| Compound | Symmetry | System | Functional | net spin moment [μ_B/atom] |
|---|---|---|---|---|
| monoclinic MoCrCaO6 | Cm, No. 8 | - | HSE06 hybrid DFT | 0.22 |
| Mn2Ni3 | C2/m | - | BEEF-vdW | 0.04 |
| Pt6Ni5P | Immm | - | DFT (PBEsol) | 0.32 |
| tetragonal In6Co4Ca | I-42m, No. 121 | - | HSE06 hybrid DFT | 0.59 |
| tetragonal VTiGe(001) surface | P4/nmm, No. 129 | 7.0 Å film | r²SCAN+D3(BJ) | 0.52 |
| tetragonal FeTa5(101) surface | P4/mmm, No. 123 | 12.1 Å film | r²SCAN+rVV10 | 0.13 |
| ZnNi4O5 | - | thin (001)-oriented layer, about 7 Å thick ({110} on the underlying cubic axes), with Mn for the outermost Ni | r2SCAN meta-GGA | 1.40 |
| CePdP | P63/mmc | - | DFT (PBEsol) | 0.31 |